First-principles data

r2SCAN+rVV10 run on AlAs(110) (F-43m)/InGaO3(11-20) (P63/mmc) junction finished: work of separation = 1.74 J/m2, closest atomic contact across the interface = 1.72 Å, interface dipole barrier = 1.39 eV
r2SCAN+rVV10 run on PtSn2(111) (Fm-3m)/ScAl3(110) (Pm-3m) junction finished: work of separation = 1.95 J/m2, closest atomic contact across the interface = 2.58 Å, contact potential difference = 0.75 eV
r2SCAN+rVV10 run on bilayer Ti2AsTe2 (remark: this method failed a lab check: work of separation) finished: work of separation = 0.367 J/m2
r2SCAN+rVV10 run on Ir(100) (Fm-3m)/Pb2ZrTiO6(110) (I4mm) [perovskite (100)] junction (remark: this method failed a lab check: work of separation) finished: work of separation = 1.80 J/m2
r2SCAN+rVV10 run on Ca2Si(100) (Pnma)/KAs(001) (P212121) junction finished: work of separation = 0.66 J/m2, closest atomic contact across the interface = 2.96 Å, interface dipole barrier = 1.35 eV
r2SCAN+rVV10 run on FeAl6(100) (Cmcm)/AgInS2(101) (I-42d) junction (remark: this method failed a lab check: work of separation) finished: work of separation = 1.40 J/m2
r2SCAN+rVV10 run on Ga2AsP(100) (P-4m2) [zincblende (110)]/Ca3SnO(110) (Pm-3m) junction finished: work of separation = 1.37 J/m2, closest atomic contact across the interface = 2.58 Å, interface dipole barrier = 2.65 eV
r2SCAN+rVV10 run on Mo3Ga(110) (Pm-3n)/PbZrO3(100) (Pbam) junction (remark: this method failed a lab check: work of separation) finished: work of separation = 2.19 J/m2
r2SCAN+rVV10 run on Sr4As2O(101) (I4/mmm)/Ge2Sb2Te5(0001) (P-3m1) junction finished: work of separation = 0.61 J/m2, closest atomic contact across the interface = 2.63 Å, interface dipole barrier = -1.69 eV
r2SCAN+rVV10 run on Os(0001) coating on C(111) (diamond structure) (remark: this method failed its lab check) finished: work of separation = 2.58 J/m2, Wad (capped at 2γ_metal) = 2.58 J/m2, contact angle θ = 107 °
r2SCAN+rVV10 run on Ta2C(0001) (P-3m1)/SrPd5(0001) (P6/mmm) junction finished: work of separation = 5.38 J/m2, closest atomic contact across the interface = 2.70 Å, contact potential difference = -0.05 eV
r2SCAN+rVV10 run on TaN(10-10) (P-6m2)/InGaSb2(100) (P-4m2) [zincblende (110)] junction (remark: this method failed a lab check: work of separation) finished: work of separation = 0.53 J/m2